a-InZnO (In:Zn = 1:5), Zn atom (with a share of the trapped electrons; neighbours O at 1.93, 2.01 and 2.13 Å; nearest metal Zn at 2.66 Å; 1.6 Å from the defect) at an O vacancy (charge 0; the missing O was bonded to 1 In and 3 Zn; nearest metals Zn at 1.6 Å, Zn at 1.7 Å, In at 2.2 Å, Zn at 2.6 Å and Zn at 3.1 Å) | LAK on r2SCAN geometries (remark: such values missed their lab check; a learned potential made the glass) | electric quadrupole interaction constant C_Q(⁶⁷Zn): -17.3 MHz | electric-field-gradient (EFG) asymmetry η: 0.68
InGaZnO4 (amorphous, low density, 5.53 g/cm³), Zn atom (bonded to 5 O; 3.47 Å from the defect) at an O vacancy holding two H (charge +2; as one H on metal and a hydroxyl; the missing O was bonded to 2 In and 1 Zn; nearest metals In at 2.1 Å, In at 2.1 Å, Zn at 2.6 Å, Zn at 3.6 Å and Zn at 3.6 Å) | r²SCAN (remark: such values missed their lab check; a learned potential made the glass) | electric quadrupole interaction constant C_Q(⁶⁷Zn): 14.3 MHz | electric-field-gradient (EFG) asymmetry η: 0.76
amorphous In-Zn oxide (In:Zn = 1:3), Zn atom (bonded to 5 O; 3.75 Å from the defect) at an O vacancy (charge +2; the missing O was bonded to 3 In and 1 Zn; nearest metals Zn at 1.7 Å, In at 2.6 Å, In at 2.7 Å, In at 2.8 Å and Zn at 3.2 Å) | LAK on r2SCAN geometries (remark: such values missed their lab check; a learned potential made the glass; includes a lasting rearrangement of the glass) | electric quadrupole interaction constant C_Q(⁶⁷Zn): 20.6 MHz
amorphous phase of In-Ga-Zn-O with 1:3:6 cation stoichiometry, Zn atom (bonded to 3 O and 1 H; to 4 O without the defect; 1.85 Å from the defect) at an O vacancy holding two H (charge +2; as one H on metal and a hydroxyl; the missing O was bonded to 1 In, 1 Ga and 2 Zn; nearest metals Ga at 1.9 Å, Zn at 2.0 Å, Zn at 2.2 Å, In at 3.1 Å and Ga at 3.5 Å) | r²SCAN (remark: such values missed their lab check; a learned potential made the glass) | electric quadrupole interaction constant C_Q(⁶⁷Zn): -27.3 MHz | electric-field-gradient (EFG) asymmetry η: 0.59
amorphous phase of In-Ga-Zn-O with 2:2:1 cation stoichiometry, Zn atom (bonded to 4 O at 1.92 to 2.13 Å), defect-free, quenched sample 8 | LAK on r2SCAN geometries (remark: such values missed their lab check; a learned potential made the glass) | electric quadrupole interaction constant C_Q(⁶⁷Zn): 29.5 MHz
a-InZnO (In:Zn = 2:1), Zn atom (neighbours O at 2.01, 2.03, 2.12 and 2.25 Å; H at 1.71 Å; nearest metal Zn at 2.88 Å; 1.71 Å from the defect) at an O vacancy holding two H (charge 0; as two H on metals; the missing O was bonded to 2 In and 2 Zn; nearest metals In at 2.1 Å, Zn at 2.2 Å, Zn at 2.3 Å, In at 2.3 Å and Zn at 3.3 Å) | HSE06 on r2SCAN geometries (remark: such values missed their lab check; a learned potential made the glass) | electric quadrupole interaction constant C_Q(⁶⁷Zn): -21.3 MHz | electric-field-gradient (EFG) asymmetry η: 0.25
amorphous phase of In-Ga-Zn-O with 1:3:2 cation stoichiometry, Zn atom (neighbours O at 1.93, 2.04 and 2.08 Å; H at 1.58 Å; nearest metal Ga at 2.92 Å; 1.58 Å from the defect) at an O vacancy holding one H (charge -1; as H on metal; the missing O was bonded to 2 Ga and 1 Zn; nearest metals Zn at 1.9 Å, Ga at 2.0 Å, Ga at 2.7 Å, Ga at 3.2 Å and In at 3.4 Å) | LAK on r2SCAN geometries (remark: such values missed their lab check; a learned potential made the glass; metals trap two of the electrons, and in HSE06 such forms are almost never as stable as charge +1) | electric quadrupole interaction constant C_Q(⁶⁷Zn): 27.1 MHz | electric-field-gradient (EFG) asymmetry η: 0.73
amorphous phase of In-Ga-Zn-O with 2:1:1 cation stoichiometry, Zn atom (bonded to 4 O; 3.80 Å from the defect) at an O vacancy (charge +2; the missing O was bonded to 3 In; nearest metals In at 2.2 Å, In at 2.5 Å, Ga at 2.7 Å, Zn at 2.7 Å and Zn at 2.8 Å) | LAK on r2SCAN geometries (remark: such values missed their lab check; a learned potential made the glass; includes a lasting rearrangement of the glass) | electric quadrupole interaction constant C_Q(⁶⁷Zn): 18.8 MHz